{"formula": "PuCoCdO6", "sg": "P-31c", "xc": "r2SCAN+U", "volume per atom [Å³ per atom]": 12.2}
{"formula": "Zn2SrAsN", "sg": "Cmcm", "xc": "r²SCAN", "conduction-band effective mass along c [mₑ]": 0.11, "electron m* (∥ a) [mₑ]": 0.23, "electron mass parallel to the b-axis [mₑ]": 0.83}
{"formula": "PdLaF6", "sg": "P-1", "xc": "r2SCAN shifted to the HSE06 gap", "refractive index at 589 nm in a direction 22° from the a axis": 1.70, "refractive index at 589 nm in a direction 37° from the b axis": 1.75, "refractive index at 589 nm in a direction 55° from the b axis": 1.87}
{"formula": "Mo4YNa5O16", "sg": "I41/a", "xc": "r²SCAN", "calculated band gap [eV]": 4.29}
{"formula": "Rh9La2B6", "sg": "P6/mmm", "xc": "r²SCAN", "incompressibility [GPa]": 211}
{"formula": "SnRhF6", "sg": "P-1", "xc": "r²SCAN", "calculated minimum vertical gap between the valence and conduction bands [eV]": 1.22, "calculated SOC-corrected band gap [eV]": 1.03}
{"formula": "Cr2AuS4", "sg": "Fd-3m", "xc": "r²SCAN", "net magnetization [Bohr magnetons per atom]": 0.75}
{"formula": "PdRh2Si", "sg": "P4/mmm", "xc": "r²SCAN", "absorptive part of the interband relative permittivity at 0.5 eV": 55, "absorptive part of the interband relative permittivity at 0.75 eV": 40, "absorptive part of the interband relative permittivity at 1 eV": 33, "absorptive part of the interband relative permittivity at 1.25 eV": 31, "absorptive part of the interband relative permittivity at 1.5 eV": 27, "absorptive part of the interband relative permittivity at 2 eV": 19}
{"formula": "Sm4O4Se3", "sg": "Amm2", "xc": "r²SCAN", "remark": "4f levels left out", "bandgap pressure coefficient αP [meV/GPa]": 13.8, "calculated derivative of the band gap with respect to ln V [eV]": -1.27, "calculated logarithmic volume derivative of the minimum direct bandgap [eV]": -1.27, "bulk modulus −V(∂P/∂V) [GPa]": 91.5}
{"formula": "V2FeAg3O8", "sg": "C2/c", "xc": "r2SCAN+U", "paramagnetic Curie temperature θp [K]": -17}
{"formula": "ScMnKF6", "sg": "P-31c", "xc": "r2SCAN+U", "calculated band gap [eV]": 4.54}
{"formula": "Li4CrRhO6", "sg": "P1", "xc": "r2SCAN+U", "volume per atom [Å³ per atom]": 8.7}